First-principles data

Ru3CuAl4 (P4/mmm), neutral ruthenium monovacancy (V_Ru) (site 1 of 3), 32-atom cell / PBEsol / electronic density of states near the Fermi level (within about 0.4 eV) 0.429 states/eV per atom
IrIn3 (P42/mnm), substitutional mercury impurity at the indium site (Hg_In) (2-fold site), 1 in 24 / PBEsol / electronic density of states near the Fermi level (within about 0.4 eV) 0.327 states/eV per atom
FePt3 (P4/mmm), substitutional chromium impurity at the platinum site (Cr_Pt) (site 2 of 2), 1 in 24 / PBEsol (remark: doubtful: the run may have ended in a false, metastable or unconverged electronic or spin state) / electronic density of states near the Fermi level (within about 0.4 eV) 0.948 states/eV per atom / degree of spin polarisation around E_F 7.23 % / net μ_spin per cell 0.711 μ_B
SrAu2AgZn2 (P-3m1), neutral gold-on-silver antisite defect (Au_Ag), 36-atom cell / vdW-DF2 (remark: doubtful) / electronic density of states near the Fermi level (within about 0.4 eV) 0.394 states/eV per atom
ScHf2Pt2 (P4/mbm), substitutional titanium impurity at the scandium site (Ti_Sc), 1 in 6 / PBEsol / electronic density of states near the Fermi level (within about 0.4 eV) 0.945 states/eV per atom
NdPd3S4 (Pm-3n) / PBEsol / electronic density of states near the Fermi level (within about 0.4 eV) 0.799 states/eV per atom / degree of spin polarisation around E_F 65.34 % / maximum site-projected spin moment 3.082 μ_B
MoAl4 (Cm), substitutional nickel impurity at the aluminum site (Ni_Al) (site 2 of 7), 1 in 24 / GAM / electronic density of states near the Fermi level (within about 0.4 eV) 0.485 states/eV per atom
NbMoSe2Te2 (P-6m2), substitutional antimony impurity at the niobium site (Sb_Nb), 1 in 4 / rev-vdW-DF2 / electronic density of states near the Fermi level (within about 0.4 eV) 0.425 states/eV per atom
Ba2MgAu6Si (R-3m), substitutional silver impurity at the gold site (Ag_Au), 1 in 18 / HSE06 / electronic density of states near the Fermi level (within about 0.4 eV) 0.368 states/eV per atom
Ca5Ir3O12 (P-62m), substitutional selenium impurity at the oxygen site (Se_O) (4-fold site), 1 in 24 / HISS / electronic density of states near the Fermi level (within about 0.4 eV) 0.181 states/eV per atom
BaAgSi (Immm) / TM / electronic density of states near the Fermi level (within about 0.4 eV) 0.621 states/eV per atom
PdCo2NiGe2 (P3m1), substitutional iron impurity at the nickel site (Fe_Ni), 1 in 6 / optB88-vdW / electronic density of states near the Fermi level (within about 0.4 eV) 0.802 states/eV per atom / degree of spin polarisation around E_F -12.39 % / maximum site-projected spin moment 0.795 μ_B
Mg2TiCuZn2CdSi2 (Amm2) / SG4 / electronic density of states near the Fermi level (within about 0.4 eV) 0.321 states/eV per atom / enthalpy of mixing ΔH_mix from the Amm2 end members Mg3CuZn2CdSi2 and Ti3CuZn2CdSi2 -16.84 meV/atom
Nb4MoSi3 (C2/c), neutral niobium-on-molybdenum antisite defect (Nb_Mo), 32-atom cell / MS-PBEl / electronic density of states near the Fermi level (within about 0.4 eV) 0.557 states/eV per atom
Y3Ir2AgIn3 (P31m), substitutional palladium impurity at the iridium site (Pd_Ir), 1 in 6 / r²SCAN / electronic density of states near the Fermi level (within about 0.4 eV) 0.564 states/eV per atom
TiHf2NbO8 (Pmm2) / PBEsol / electronic density of states near the Fermi level (within about 0.4 eV) 0.146 states/eV per atom
TiMo7N8 (P-6m2) / HSEsol / electronic density of states near the Fermi level (within about 0.4 eV) 0.319 states/eV per atom
Ti3Fe8Al (P3m1) / r²SCAN (remark: doubtful) / electronic density of states near the Fermi level (within about 0.4 eV) 0.570 states/eV per atom / degree of spin polarisation around E_F -8.60 % / maximum site-projected spin moment 2.512 μ_B
TaNb2WSe8 (Pmm2), neutral native tantalum interstitial (Ta_i), 24-atom cell / r2SCAN+rVV10 / electronic density of states near the Fermi level (within about 0.4 eV) 0.286 states/eV per atom
Ni2Ge (dinickel germanide) (P63/mmc) / SCAN / electronic density of states near the Fermi level (within about 0.4 eV) 0.559 states/eV per atom
Ca3Pd9B2Ge (P-3m1), substitutional gallium impurity at the boron site (Ga_B), 1 in 4 / r2SCAN+SOC / electronic density of states near the Fermi level (within about 0.4 eV) 0.315 states/eV per atom
MgFePd6 (P4/mmm), substitutional indium impurity at the magnesium site (In_Mg), 1 in 4 / HSE06 / electronic density of states near the Fermi level (within about 0.4 eV) 0.468 states/eV per atom / degree of spin polarisation around E_F -37.36 % / net μ_spin per cell 19.61 μ_B / maximum site-projected spin moment 3.834 μ_B
ScPtIn2 (Cmcm) / HISS / electronic density of states near the Fermi level (within about 0.4 eV) 0.310 states/eV per atom
W2FeB2 (P4/mbm), substitutional nickel impurity at the iron site (Ni_Fe), 1 in 6 / HSE06 (remark: doubtful: the cell isn't fully relaxed) / electronic density of states near the Fermi level (within about 0.4 eV) 0.317 states/eV per atom / degree of spin polarisation around E_F 13.58 % / net μ_spin per cell 12.92 μ_B / maximum site-projected spin moment 2.708 μ_B